Calculated properties

r2SCAN gives CaFeRuP2 [No. 119] a shear modulus G of 79.8 GPa, a Young's modulus of 188 GPa, a Poisson's ratio (μ) of 0.18, a D_calc of 5.61 g/cm3, a modulus of hydrostatic compression of 77.5 GPa and an elastic anisotropy (universal index) of 1.6.
r2SCAN+U predicts that Cu3Mn(PO4)4 [No. 6] has a calculated bandgap energy of 0.18 eV.
r2SCAN gives YNiRu2Ga4 [No. 166] an E_f of -0.46 eV atom⁻¹.
HSE06 predicts that Ca3BiP [No. 11] has a calculated bandgap energy of 0.78 eV.
r2SCAN predicts that CaNiSn4 [No. 63] has a volume-normalized absorption cross section of a small nanosphere in water (400–700 nm) of 13 μm²/μm³ and a volume-normalized absorption cross section of a small nanosphere in water (700–1350 nm) of 3.8 μm²/μm³.
r2SCAN gives NH4GaBP2O8(OH) [No. 14] an atomic volume of 9.6 A^3/atom.
r2SCAN predicts that Ca2ScAg2 [No. 127] has an average net Bader charge per Ca atom of 1.33 e, an average net Bader charge per Sc atom of 0.72 e and an average net Bader charge per Ag atom of -1.68 e.
r2SCAN predicts that La3MgFe8 [No. 160] has a mean Bader basin volume V_Bader of La of 20.9 Å³, a mean Bader basin volume V_Bader of Mg of 6.5 Å³ and a mean Bader basin volume V_Bader of Fe of 16.9 Å³.
r2SCAN gives Ti5NbC3 [No. 12] a resistivity–mean free path product along the worst axis of 19.1 ×10⁻¹⁶ Ω m².
HSE06 predicts that C13H16N2O6 [P-1] has a calculated bandgap energy of 4.46 eV.
r2SCAN predicts that Pd7In [No. 225] has an elastic constant C11 of 206 GPa, an elastic constant C12 of 158 GPa and an elastic constant C44 of 68.9 GPa.
r2SCAN gives potassium pentafluoroantimonate [No. 63] a mean Bader basin volume V_Bader of K of 19.3 Å³, a mean Bader basin volume V_Bader of Sb of 18.8 Å³ and a mean Bader basin volume V_Bader of F of 15.6 Å³.
HSE06 gives Li2ZnGeF6 [No. 146] a calculated bandgap energy of 5.27 eV.
r2SCAN+SOC predicts that Fe6Pd12Zn [R-3] has a magnetocrystalline anisotropy K of -0.29 MJ/m³, a magnetic anisotropy ΔE of -0.081 meV per magnetic atom and a total spin magnetisation (μ₀M_spin) of 1.00 T.
r2SCAN+rVV10 shifted to the HSE06 gap gives orthorhombic Sb2Se3 [Pnma] a refractive index in the long-wavelength limit of 3.21, an electronic dielectric constant of 10.3, a n at 589 nm of 3.80, an optical anisotropy Δn in the long-wavelength limit of 0.089, a Δn at 589 nm of 0.214 and a photon energy hν at the 1 per micron onset of direct absorption of 1.29 eV. As measured, Sb2Se3 (Pnma) has a refractive index of 4.939 (at 800 nm, crystalline state, ellipsometry) and an electronic permittivity of 15.1 (Sb2S3 type, single crystal, along c, 90 K, infrared reflectivity).
r2SCAN gives SrIrIn3Ga [Pmma] an interband ε2 at 0.5 eV of 16, an interband ε2 at 0.75 eV of 13, an interband ε2 at 1 eV of 13, an interband ε2 at 1.25 eV of 14, an interband ε2 at 1.5 eV of 17 and an interband ε2 at 2 eV of 27.
r2SCAN+rVV10 gives Al7Se10 [No. 155] an electron effective mass of 0.80 mₑ.
r2SCAN+U shifted to the HSE06 gap predicts that LaTi(PO4)2 [No. 5] has a refractive index in the long-wavelength limit of 1.75, an electronic dielectric constant of 3.08, a n at 589 nm of 1.78, an optical anisotropy Δn in the long-wavelength limit of 0.068, a Δn at 589 nm of 0.075 and a νd of 47.
r2SCAN gives V4ZnC2Sb [No. 187] a resistivity–mean free path product along the worst axis of 39.5 ×10⁻¹⁶ Ω m².
r2SCAN+U gives PbNi2F9 [No. 5] an energy above the convex hull of 59 meV/atom, a D_calc of 5.45 g/cm3 and a SOC-corrected formation energy of -1.992 eV atom⁻¹.
r2SCAN gives Ca2Zn3Ga4Si [No. 115] a R(450 nm) of 59 %, a R(550 nm) of 59 %, a R(633 nm) of 56 % and a R(650 nm) of 57 %.
r2SCAN+U gives EuNp(PO4)2 [No. 2] an occupation n_5d per Eu atom of 1.0, a centroid of the occupied Eu 5d PDOS (EF = 0) of -5.36 eV, an occupation n_4f per Eu atom of 6.5, a centroid of the occupied Eu 4f PDOS (EF = 0) of -0.82 eV, an occupation n_6d per Np atom of 1.2 and a centroid of the occupied Np 6d PDOS (EF = 0) of -5.68 eV.
r2SCAN gives TiRhSi [No. 11] an atomic volume of 14.3 A^3/atom.
r2SCAN+U predicts that Ca2FeTa2O8 [No. 15] has an elastic constant C11 of 141 GPa, an elastic constant C12 of 73.6 GPa, an elastic constant C13 of 75.1 GPa, an elastic constant C22 of 135 GPa, an elastic constant C23 of 107 GPa and an elastic constant C33 of 260 GPa.